First-principles data

When InGaO3 in R-3 is calculated with r²SCAN, the (∂Eg/∂T)_V at 300 K is -0.52 meV/K, the electron-phonon zero-point renormalization of the band gap (fixed lattice) is -375 meV and the constant-volume vibrational band-gap renormalisation at 300 K is -455 meV.

When BaSe2S in P-421m is calculated with r2SCAN+rVV10, the vibrational Helmholtz energy A_vib at 50 K is 25 meV atom⁻¹, the vibrational Helmholtz energy A_vib at 100 K is 19 meV atom⁻¹, the vibrational Helmholtz energy A_vib at 200 K is -7 meV atom⁻¹, the vibrational Helmholtz energy A_vib at 298 K is -44 meV atom⁻¹, the vibrational Helmholtz energy A_vib at 600 K is -199 meV atom⁻¹ and the vibrational Helmholtz energy A_vib at 1000 K is -466 meV atom⁻¹.

When MgMnGa2O6 in R3 (at 600 K) is calculated with r2SCAN+U, the a-axis lattice thermal conductivity of a single 100 nm grain is 4.1 W/mK, the lattice contribution to the thermal conductivity along b within one grain of size 100 nm is 4.1 W/mK and the intragranular κ_lat along the c axis (grain size 100 nm) is 4.0 W/mK.

When Ba4Sn3O10 in I4/mmm is calculated with HSE06, the electronic part of the relative permittivity (εel) is 3.99, the index of refraction (n) is 2.00, the optical birefringence is 0.007, the sub-bandgap reflectance is 0.111 and the high-frequency polarizability α∞ is 30.5 Å³ per formula unit.

When AuAlCr4S8 in F-43m is calculated with r2SCAN and HSE06, the static εr is 10.8.

We ran HSE06 on Cu2CdSnSe2S2 in Fmm2 and found that its electronic part of the relative permittivity (εel) is 7.89, its index of refraction (n) is 2.81, its optical birefringence is 0.160, its sub-bandgap reflectance is 0.226 and its high-frequency polarizability α∞ is 30.4 Å³ per formula unit.

We ran r²SCAN on Cs2B12H12 in Fm-3 and found that its root-mean-square displacement of Cs along one axis at 0 K is 0.052 Å, its root-mean-square displacement of B along one axis at 0 K is 0.068 Å and its root-mean-square displacement of H along one axis at 0 K is 0.139 Å.

When holes in the valence band of SrYCuSe3 in Cmcm is calculated with r2SCAN+SOC, the thermopower S with 1e+18 carriers/cm³ at 600 K is 612 uV/K, the thermopower S with 1e+19 carriers/cm³ at 600 K is 416 uV/K, the thermopower S with 1e+20 carriers/cm³ at 600 K is 233 uV/K and the thermopower S with 1e+21 carriers/cm³ at 600 K is 95 uV/K.